Calculated properties

At the vdW-DF-C09 level, a (10-10) thin film of TiCoGe (slab thickness of about 10 Å, surface indexed in the ordered cell) shows an E_vac − EF of 4.60 eV.
According to MS0, Hg substituting for Ga in Ba2RuIrGa6 (Fm-3m) (1 in 24) (remark: doubtful: it includes the strain energy of another functional's geometry) has an energy of substitution of 0.35 eV.
At the BLYP level, a (10-10) film of Fe3Sn (about 9 Å thick) shows a magnetic moment per atom of 1.69 μB/atom.
At the HSE12s level, a (11-20) slab of Au3Ag2In (#187) (5.9 Å thick film) (remark: doubtful) shows a density of electronic states g(E) within roughly 0.2 eV on either side of the Fermi level of 0.227 states/eV per atom.
According to PET-OMat-S (machine-learned potential), a (001) slab of GaP (#136) (3.8 Å thick film) has a surface energy per unit area of 0.58 J m⁻². As measured, GaP (F-43m) has a surface energy of 2 J/m² (single crystal, (111) face, indentation bend fracture).
At the r2SCAN+D3(BJ)-ATM+SOC level, neutral antisite In on the Zn sublattice in Zn2In3 (#194) (30 atoms/cell) shows a density of electronic states g(E) within roughly 0.4 eV on either side of the Fermi level of 0.349 states/eV per atom.
According to HSE, a (010) slab of VCoNi2Si5 (#44) (7.6 Å thick film) has a theoretical electronic band gap of 0.00 eV.
At the GGA-PBEsol level, the (311) surface of L12 Pt3Ag (Pm-3m) (4.8 Å film) shows a density of electronic states g(E) within roughly 0.2 eV on either side of the Fermi level of 1.079 states/eV per atom.
According to r²SCAN, Sr2RhAuC (P4/mmm) has a bulk modulus K of 69 GPa.
At the GGA-PBEsol level, a (110) slab of Cs3H2F (#139) (9.2 Å thick film) shows a surface energy per unit area of 0.11 J m⁻².
According to GGA-PBEsol, KBa2BiO5 (#71) has a bulk modulus K of 75 GPa.
At the mBEEF level, a substitutional Ce impurity at the La site in SrLaIr (#156) (substitution level 1/9) (remark: doubtful: it includes the strain energy of another functional's geometry) shows an energy of substitution of 0.27 eV.
According to GAM, neutral antisite Ta on the Pt sublattice (site 1 of 4) in Ta2Pt9Ni (#123) (24 atoms/cell) has a density of electronic states g(E) within roughly 0.4 eV on either side of the Fermi level of 0.630 states/eV per atom, a total spin moment per cell of 0.000 μ_B and a maximum local spin moment of 0.000 μ_B.
According to HSE, a (110) slab of SnGe5 (#36) (slab thickness 12.3 Å, H-passivated) has an IP of 4.67 eV.
According to HSE, RaMgPH (P3m1) has a theoretical electronic band gap of 2.68 eV.
At the r²SCAN level, Ni4ZnO5 (C2/m) (remark: not the ground state) shows a cell parameter a of 9.850 Å, a b-axis lattice constant of 2.972 Å and a unit-cell parameter c of 7.275 Å.
At the r²SCAN level, a substitutional Ga impurity at the Al site in Heusler TiCu2Al (substitution level 1/8) shows a density of electronic states g(E) within roughly 0.4 eV on either side of the Fermi level of 0.421 states/eV per atom.
At the optB88-vdW level, a substitutional Bi impurity at the Se site (site 3 of 6) in ordered In0.625Ga0.375Te0.25Se0.75 (#1) (substitution level 1/12) (remark: doubtful: it includes the strain energy of another functional's geometry) shows an energy of substitution of 1.84 eV.
According to DFT-LDA, a (110) slab of PtPdCu2 (#225) (10.5 Å thick film) has a density of electronic states g(E) within roughly 0.2 eV on either side of the Fermi level of 1.306 states/eV per atom.
According to rVV10, a 2D sheet of Na2ZrCl6 (#148) (3L) (remark: doubtful) has an electron effective mass m* of 2.45 m₀.
According to rev-vdW-DF2, a neutral Mg vacancy in Mg2Pt3Pd8 (P-1) (26-atom cell, from the pure elements) (remark: doubtful: it includes the strain energy of another functional's geometry) has a formation energy E_f of 3.20 eV.
At the r²SCAN level, a (100) slab of Ag2Sn (#139) (3.6 Å thick film) shows an E_vac − EF of 4.21 eV.
At the HISS level, a (100) slab of AcHO2 (#4) (17.0 Å thick film) shows an electron affinity (EA) of 0.88 eV.
According to r²SCAN, a substitutional Bi impurity at the Si site (site 1 of 4) in ordered W0.5Mo0.5Si2C3 (#156) (substitution level 1/16) has an energy of substitution of 4.92 eV.
At the GGA-PBEsol level, a substitutional Sb impurity at the S site (next to 1 Cr, 2 Ga and 1 Mg) in MgCrGaS4 (#74) (substitution level 1/16) (remark: doubtful) shows an energy of substitution of 2.79 eV.
At the HSE12s level, SrYPt2Ga2 (#12) shows a density of electronic states g(E) within roughly 0.4 eV on either side of the Fermi level of 0.511 states/eV per atom.
At the HSE level, a (100) slab of YCu2Si2 (#139) (7.9 Å thick film) shows an E_vac − EF of 4.17 eV.
According to WC, Cu14InGa (P4/mmm) has a density of electronic states g(E) within roughly 0.4 eV on either side of the Fermi level of 0.282 states/eV per atom.
According to HSE, a substitutional Y impurity at the Ba site in NaBaCoH6 (#216) (substitution level 1/4) (remark: doubtful: differences from other cells or methods may come from unequal k-meshes, smearings or other settings) has a theoretical largest gap near EF of 3.502 eV, a total spin moment per cell of 0.250 μ_B and a maximum local spin moment of 0.040 μ_B.
According to HSE, TiCoSi (#12) has a density of electronic states g(E) within roughly 0.4 eV on either side of the Fermi level of 0.408 states/eV per atom.
According to HSE, a neutral Zr vacancy in ordered ZrW0.5Mo1.5 (#166) (24-atom cell, chemical potentials of the pure elements) (remark: doubtful: it includes the strain energy of another functional's geometry) has a formation energy E_f of 6.73 eV.
According to r²SCAN, a neutral Nb-on-Rh antisite in NbRhP (Pnma) (24-atom cell) has a density of electronic states g(E) within roughly 0.4 eV on either side of the Fermi level of 0.513 states/eV per atom.